Relaxed structures from a DFT study of S on C's site at the Si core of the Lomer edge dislocation in SiC (F-43m)

They can include metastable forms and reference structures, such as a clean host or a free molecule. Learned potentials proposed many of the starting structures, and made any amorphous part.

The defect in the dipole's cell (C279SSi280, charge +1, net moment 1 μB), relaxed in r2SCAN:
560
Lattice="15.3561 -15.482 -1.5404 15.3562 15.482 1.5401 0 0 12.3218" pbc="T T T"
Si 15.291 -13.831 -0.003
C 13.906 -12.654 0
C 16.948 -12.733 -0.003
Si 15.738 -9.395 -0.003
Si 18.809 -9.437 -0.014
Si 12.733 -9.318 0
Si 9.727 -9.206 0
C 14.274 -8.263 0
C 17.311 -8.302 0
C 20.413 -8.322 -0.015
C 8.187 -8.193 0
C 11.269 -8.205 0
Si 6.649 -5.162 0
Si 9.726 -5.162 0
Si 12.736 -5.072 0
Si 15.733 -4.987 -0.001
Si 18.818 -4.935 -0.001
Si 21.965 -4.861 -0.004
Si 25.121 -4.867 -0.001
C 8.187 -4.175 0
C 5.178 -4.058 0
C 11.198 -4.059 0
C 14.167 -3.908 -0.001
C 17.216 -3.858 0
C 20.34 -3.785 -0.001
C 26.746 -3.789 0
C 23.544 -3.686 0
Si 7.04 -1.042 -0.002
Si 9.343 -1.044 -0.002
Si 4.168 -0.689 -0.003
Si 12.215 -0.689 -0.004
Si 1.109 -0.596 -0.004
Si 15.259 -0.587 -0.001
Si 18.358 -0.513 0
Si 28.724 -0.519 -0.001
Si 21.549 -0.359 0
Si 25.533 -0.362 0
Si 6.623 6.137 1.309
C 15.055 -14.913 1.54
Si 14.054 -11.568 1.54
Si 17.066 -11.649 1.54
C 18.714 -10.558 1.54
C 15.644 -10.487 1.54
C 12.669 -10.372 1.54
Si 8.187 -7.182 1.54
Si 11.271 -7.185 1.54
Si 14.286 -7.194 1.54
Si 17.324 -7.188 1.54
Si 20.433 -7.174 1.54
Si 23.545 -7.18 1.54
C 6.64 -6.175 1.54
C 9.734 -6.174 1.54
C 12.778 -6.117 1.54
C 15.789 -6.082 1.54
C 18.866 -6.069 1.54
C 21.988 -6.025 1.54
Si 8.189 -3.176 1.54
Si 5.25 -3.02 1.54
Si 11.128 -3.019 1.54
Si 14.048 -2.826 1.539
Si 17.099 -2.757 1.54
Si 20.256 -2.66 1.54
Si 26.827 -2.665 1.54
Si 23.542 -2.529 1.54
C 6.771 -2.047 1.539
C 9.605 -2.049 1.54
C 3.925 -1.763 1.539
C 12.453 -1.765 1.539
C 15.47 -1.673 1.54
C 18.562 -1.611 1.54
C 28.522 -1.614 1.54
C 21.772 -1.477 1.54
C 25.313 -1.478 1.54
Si 6.212 1.407 1.538
Si 10.204 1.402 1.529
Si 2.997 1.561 1.527
Si 13.352 1.587 1.538
Si 16.427 1.659 1.54
Si 19.441 1.759 1.54
Si 27.639 1.756 1.54
Si 22.253 2.088 1.54
Si 24.829 2.087 1.54
C 8.231 2.373 1.517
C 4.741 2.623 1.519
C 11.622 2.648 1.536
C 14.774 2.755 1.54
C 17.82 2.83 1.54
C 26.382 3.049 1.54
C 20.701 3.05 1.54
C 23.542 3.324 1.54
Si 9.772 5.944 1.528
Si 12.912 6.039 1.538
Si 15.987 6.085 1.54
Si 18.995 6.163 1.54
Si 22.002 6.276 1.54
C 8.206 7.14 1.524
C 11.299 7.127 1.541
C 14.418 7.178 1.54
C 17.455 7.219 1.54
C 20.46 7.276 1.54
Si 18.996 10.409 1.54
Si 12.907 10.533 1.54
Si 15.997 10.49 1.54
C 14.512 11.618 1.54
C 17.564 11.573 1.539
Si 15.292 -13.831 3.083
C 13.906 -12.654 3.081
C 16.949 -12.733 3.084
Si 15.738 -9.395 3.083
Si 18.809 -9.437 3.095
Si 12.733 -9.318 3.081
Si 9.727 -9.206 3.081
C 14.274 -8.262 3.081
C 17.311 -8.302 3.081
C 20.413 -8.322 3.095
C 8.187 -8.193 3.081
C 11.269 -8.205 3.081
Si 6.649 -5.162 3.081
Si 9.726 -5.161 3.081
Si 12.736 -5.072 3.081
Si 15.733 -4.987 3.081
Si 18.818 -4.935 3.081
Si 21.965 -4.86 3.084
Si 25.121 -4.867 3.082
C 8.187 -4.175 3.081
C 5.178 -4.058 3.081
C 11.198 -4.058 3.081
C 14.168 -3.908 3.08
C 17.216 -3.858 3.08
C 20.34 -3.785 3.081
C 26.746 -3.789 3.08
C 23.544 -3.686 3.081
Si 7.04 -1.046 3.08
Si 9.345 -1.044 3.081
Si 4.161 -0.694 3.08
Si 12.219 -0.692 3.081
Si 1.105 -0.599 3.08
Si 15.261 -0.587 3.08
Si 18.358 -0.514 3.08
Si 28.721 -0.52 3.08
Si 21.549 -0.36 3.08
Si 25.532 -0.362 3.08
C 5.888 0.369 3.08
C 10.504 0.361 3.081
C 2.78 0.499 3.08
C 13.59 0.508 3.08
C 16.672 0.574 3.08
C 19.764 0.674 3.08
C 27.32 0.671 3.08
C 22.724 1.071 3.08
C 24.359 1.07 3.08
Si 8.486 3.363 3.08
Si 4.63 3.596 3.08
Si 11.523 3.745 3.08
Si 14.626 3.845 3.081
Si 17.663 3.917 3.08
Si 20.61 4.101 3.08
Si 26.471 4.101 3.08
Si 23.541 4.289 3.08
S 6.609 4.762 3.081
C 9.82 4.767 3.08
C 12.99 4.922 3.081
C 16.074 4.994 3.08
C 19.056 5.11 3.081
C 22.013 5.272 3.08
C 25.071 5.272 3.08
Si 11.295 8.278 3.081
Si 14.406 8.289 3.081
Si 17.444 8.286 3.08
Si 20.458 8.296 3.081
C 12.86 9.405 3.081
C 15.941 9.399 3.08
C 18.953 9.365 3.08
C 9.742 9.451 3.081
Si 14.627 12.718 3.08
Si 17.684 12.654 3.08
C 16.258 13.804 3.079
C 15.058 -14.912 4.622
Si 14.066 -11.566 4.621
Si 17.109 -11.637 4.624
C 18.754 -10.56 4.622
C 15.66 -10.489 4.621
C 12.675 -10.373 4.621
Si 8.187 -7.182 4.621
Si 11.271 -7.185 4.621
Si 14.285 -7.194 4.622
Si 17.32 -7.187 4.624
Si 20.422 -7.167 4.646
Si 23.557 -7.172 4.646
C 6.64 -6.175 4.621
C 9.734 -6.174 4.621
C 12.777 -6.117 4.621
C 15.787 -6.081 4.621
C 18.86 -6.061 4.625
C 21.988 -6.022 4.625
Si 8.189 -3.176 4.621
Si 5.25 -3.02 4.622
Si 11.128 -3.019 4.621
Si 14.048 -2.826 4.622
Si 17.099 -2.756 4.621
Si 20.256 -2.659 4.622
Si 26.827 -2.664 4.621
Si 23.542 -2.528 4.622
C 6.771 -2.047 4.622
C 9.605 -2.049 4.622
C 3.925 -1.763 4.622
C 12.453 -1.765 4.623
C 15.47 -1.672 4.621
C 18.561 -1.61 4.621
C 28.523 -1.614 4.621
C 21.772 -1.476 4.621
C 25.313 -1.478 4.621
Si 6.213 1.407 4.623
Si 10.202 1.402 4.633
Si 2.998 1.561 4.634
Si 13.352 1.587 4.623
Si 16.427 1.659 4.621
Si 19.441 1.759 4.621
Si 27.639 1.756 4.621
Si 22.253 2.088 4.621
Si 24.829 2.087 4.621
C 8.233 2.372 4.644
C 4.742 2.623 4.642
C 11.621 2.647 4.624
C 14.774 2.755 4.621
C 17.819 2.83 4.621
C 26.382 3.049 4.621
C 20.701 3.05 4.621
C 23.542 3.325 4.621
Si 9.771 5.944 4.633
Si 12.912 6.039 4.623
Si 15.987 6.085 4.621
Si 18.995 6.163 4.621
Si 22.002 6.276 4.621
C 8.206 7.14 4.636
C 11.299 7.127 4.62
C 14.418 7.178 4.621
C 17.455 7.219 4.621
C 20.46 7.277 4.621
Si 18.995 10.409 4.621
Si 12.907 10.533 4.621
Si 15.996 10.49 4.621
C 14.511 11.619 4.621
C 17.564 11.573 4.621
Si 6.624 6.137 4.852
Si 15.306 -13.824 6.161
C 13.913 -12.653 6.161
C 16.965 -12.727 6.161
Si 15.743 -9.395 6.162
Si 18.822 -9.434 6.167
Si 12.735 -9.318 6.161
Si 9.728 -9.206 6.161
C 14.276 -8.264 6.161
C 17.312 -8.302 6.161
C 20.428 -8.344 6.165
C 8.187 -8.193 6.161
C 11.27 -8.206 6.161
Si 6.649 -5.162 6.161
Si 9.726 -5.162 6.161
Si 12.736 -5.072 6.161
Si 15.732 -4.986 6.162
Si 18.816 -4.932 6.166
Si 21.965 -4.86 6.166
Si 25.123 -4.864 6.165
C 8.187 -4.175 6.161
C 5.178 -4.058 6.162
C 11.197 -4.059 6.161
C 14.167 -3.908 6.162
C 17.214 -3.856 6.162
C 20.339 -3.783 6.162
C 26.748 -3.787 6.162
C 23.544 -3.684 6.162
Si 7.04 -1.042 6.163
Si 9.343 -1.043 6.163
Si 4.168 -0.689 6.164
Si 12.215 -0.689 6.165
Si 1.11 -0.596 6.165
Si 15.258 -0.586 6.162
Si 18.357 -0.513 6.161
Si 28.724 -0.519 6.162
Si 21.549 -0.359 6.161
Si 25.534 -0.362 6.161
C 5.893 0.373 6.164
C 10.499 0.363 6.17
C 2.784 0.499 6.17
C 13.588 0.509 6.163
C 16.67 0.575 6.161
C 19.763 0.674 6.161
C 27.322 0.672 6.161
C 22.724 1.072 6.161
C 24.36 1.07 6.161
Si 8.213 3.575 6.17
Si 4.889 3.763 6.173
Si 11.485 3.755 6.165
Si 14.615 3.847 6.162
Si 17.66 3.917 6.161
Si 20.609 4.101 6.161
Si 26.475 4.101 6.161
Si 23.542 4.289 6.161
C 6.595 4.792 6.18
C 9.784 4.782 6.164
C 12.975 4.921 6.161
C 16.069 4.993 6.161
C 19.054 5.109 6.161
C 22.013 5.271 6.161
C 25.073 5.271 6.161
Si 11.299 8.28 6.164
Si 14.406 8.289 6.162
Si 17.444 8.286 6.161
Si 20.458 8.296 6.161
C 12.862 9.407 6.161
C 15.942 9.399 6.161
C 18.953 9.365 6.161
C 9.748 9.459 6.166
Si 14.627 12.718 6.162
Si 17.684 12.654 6.162
C 16.258 13.804 6.162
C 15.064 -14.909 7.701
Si 14.07 -11.565 7.701
Si 17.118 -11.633 7.701
C 18.758 -10.56 7.701
C 15.663 -10.489 7.701
C 12.676 -10.374 7.701
Si 8.187 -7.183 7.701
Si 11.272 -7.186 7.701
Si 14.286 -7.194 7.701
Si 17.324 -7.187 7.701
Si 20.43 -7.188 7.701
Si 23.547 -7.193 7.701
C 6.64 -6.175 7.701
C 9.734 -6.175 7.701
C 12.778 -6.118 7.701
C 15.788 -6.081 7.701
C 18.865 -6.066 7.701
C 21.988 -6.026 7.701
Si 8.188 -3.175 7.702
Si 5.251 -3.019 7.702
Si 11.127 -3.019 7.702
Si 14.046 -2.825 7.702
Si 17.097 -2.754 7.701
Si 20.255 -2.657 7.701
Si 26.83 -2.662 7.701
Si 23.543 -2.527 7.701
C 6.771 -2.047 7.702
C 9.605 -2.05 7.702
C 3.927 -1.762 7.703
C 12.451 -1.764 7.703
C 15.468 -1.671 7.702
C 18.56 -1.609 7.701
C 28.525 -1.613 7.702
C 21.771 -1.475 7.701
C 25.315 -1.477 7.701
Si 6.236 1.438 7.702
Si 10.158 1.429 7.704
Si 3.039 1.593 7.704
Si 13.338 1.593 7.702
Si 16.422 1.66 7.701
Si 19.44 1.759 7.701
Si 27.644 1.758 7.701
Si 22.254 2.088 7.701
Si 24.83 2.087 7.701
C 8.182 2.411 7.701
C 4.779 2.656 7.701
C 11.602 2.653 7.702
C 14.766 2.756 7.701
C 17.817 2.83 7.701
C 20.7 3.05 7.701
C 26.385 3.049 7.701
C 23.543 3.324 7.701
Si 6.621 5.966 7.732
Si 9.759 5.953 7.708
Si 12.907 6.041 7.702
Si 15.985 6.085 7.702
Si 18.994 6.163 7.701
Si 22.002 6.276 7.701
C 8.19 7.119 7.706
C 11.299 7.13 7.702
C 14.417 7.178 7.701
C 17.454 7.218 7.701
C 20.46 7.276 7.701
Si 18.996 10.409 7.702
Si 12.908 10.534 7.702
Si 15.997 10.491 7.702
C 14.513 11.619 7.702
C 17.565 11.574 7.702
Si 15.306 -13.824 9.241
C 13.913 -12.653 9.241
C 16.965 -12.728 9.241
Si 15.743 -9.395 9.24
Si 18.821 -9.434 9.235
Si 12.735 -9.319 9.241
Si 9.728 -9.206 9.241
C 14.276 -8.264 9.241
C 17.312 -8.302 9.241
C 20.428 -8.344 9.237
C 8.187 -8.194 9.241
C 11.27 -8.206 9.241
Si 6.649 -5.163 9.241
Si 9.726 -5.162 9.241
Si 12.736 -5.072 9.241
Si 15.732 -4.986 9.241
Si 18.816 -4.932 9.237
Si 21.965 -4.86 9.237
Si 25.123 -4.864 9.237
C 8.187 -4.176 9.241
C 5.178 -4.059 9.241
C 11.197 -4.059 9.241
C 14.167 -3.909 9.241
C 17.214 -3.856 9.24
C 20.339 -3.783 9.24
C 26.748 -3.787 9.24
C 23.544 -3.684 9.24
Si 7.04 -1.038 9.241
Si 9.34 -1.041 9.242
Si 4.175 -0.681 9.241
Si 12.207 -0.683 9.242
Si 1.118 -0.589 9.242
Si 15.255 -0.585 9.242
Si 18.356 -0.513 9.241
Si 28.727 -0.517 9.241
Si 21.549 -0.359 9.241
Si 25.535 -0.361 9.241
C 5.898 0.38 9.241
C 10.484 0.373 9.242
C 2.797 0.512 9.242
C 13.582 0.512 9.241
C 16.667 0.576 9.241
C 19.762 0.674 9.241
C 27.325 0.673 9.241
C 22.725 1.072 9.241
C 24.361 1.07 9.241
Si 8.193 3.576 9.242
Si 4.901 3.762 9.242
Si 11.473 3.759 9.241
Si 14.612 3.848 9.241
Si 17.659 3.918 9.241
Si 20.609 4.101 9.241
Si 26.476 4.101 9.241
Si 23.543 4.289 9.241
C 6.595 4.785 9.242
C 9.779 4.783 9.241
C 12.971 4.921 9.241
C 16.067 4.993 9.241
C 19.053 5.109 9.241
C 22.013 5.271 9.241
C 25.073 5.271 9.241
Si 11.296 8.282 9.242
Si 14.406 8.289 9.241
Si 17.444 8.285 9.241
Si 20.458 8.295 9.241
C 12.862 9.407 9.242
C 15.942 9.399 9.241
C 18.953 9.364 9.241
C 9.743 9.454 9.242
Si 14.629 12.719 9.242
Si 17.687 12.655 9.243
C 16.261 13.805 9.244
C 15.058 -14.912 10.78
Si 14.066 -11.566 10.781
Si 17.109 -11.637 10.778
C 18.754 -10.56 10.78
C 15.66 -10.489 10.781
C 12.675 -10.373 10.782
Si 8.187 -7.182 10.782
Si 11.271 -7.186 10.781
Si 14.285 -7.194 10.781
Si 17.32 -7.187 10.778
Si 20.421 -7.167 10.756
Si 23.557 -7.172 10.756
C 6.64 -6.175 10.782
C 9.734 -6.175 10.782
C 12.777 -6.117 10.781
C 15.787 -6.081 10.781
C 18.86 -6.061 10.776
C 21.988 -6.022 10.777
Si 8.188 -3.175 10.781
Si 5.251 -3.019 10.781
Si 11.127 -3.019 10.781
Si 14.047 -2.825 10.781
Si 17.098 -2.756 10.781
Si 20.256 -2.659 10.78
Si 26.828 -2.664 10.781
Si 23.542 -2.528 10.781
C 6.771 -2.047 10.781
C 9.605 -2.05 10.781
C 3.927 -1.762 10.779
C 12.452 -1.764 10.78
C 15.469 -1.672 10.781
C 18.561 -1.61 10.781
C 28.524 -1.614 10.781
C 21.772 -1.476 10.781
C 25.314 -1.478 10.781
Si 6.236 1.438 10.781
Si 10.157 1.429 10.779
Si 3.038 1.593 10.779
Si 13.338 1.593 10.781
Si 16.422 1.66 10.781
Si 19.44 1.759 10.782
Si 27.644 1.758 10.781
Si 22.254 2.088 10.782
Si 24.83 2.087 10.782
C 8.182 2.411 10.782
C 4.779 2.656 10.782
C 11.601 2.654 10.781
C 14.766 2.756 10.781
C 17.817 2.83 10.782
C 20.7 3.05 10.782
C 26.385 3.049 10.781
C 23.543 3.324 10.782
Si 6.621 5.966 10.751
Si 9.759 5.953 10.775
Si 12.907 6.04 10.781
Si 15.985 6.085 10.781
Si 18.994 6.163 10.782
Si 22.002 6.276 10.781
C 8.191 7.119 10.777
C 11.299 7.13 10.781
C 14.417 7.178 10.781
C 17.454 7.218 10.782
C 20.46 7.276 10.782
Si 18.996 10.408 10.781
Si 12.908 10.534 10.781
Si 15.997 10.49 10.781
C 14.513 11.619 10.782
C 17.565 11.573 10.781
C 5.892 0.373 12.318
C 10.499 0.363 12.313
C 2.783 0.499 12.313
C 13.588 0.509 12.32
C 16.67 0.575 12.321
C 19.764 0.674 12.322
C 27.322 0.672 12.321
C 22.724 1.071 12.322
C 24.36 1.07 12.322
Si 8.212 3.575 12.313
Si 4.889 3.763 12.31
Si 11.485 3.755 12.318
Si 14.615 3.847 12.321
Si 17.66 3.917 12.322
Si 20.609 4.101 12.322
Si 26.475 4.101 12.322
Si 23.542 4.289 12.322
C 6.595 4.792 12.303
C 9.784 4.782 12.319
C 12.975 4.921 12.321
C 16.069 4.993 12.322
C 19.054 5.109 12.322
C 22.013 5.271 12.322
C 25.073 5.271 12.322
Si 11.299 8.28 12.319
Si 14.406 8.289 12.321
Si 17.444 8.285 12.322
Si 20.459 8.295 12.322
C 12.862 9.406 12.322
C 15.942 9.399 12.322
C 18.953 9.364 12.322
C 9.748 9.459 12.317
Si 14.629 12.719 12.321
Si 17.686 12.655 12.32
C 16.26 13.805 12.32
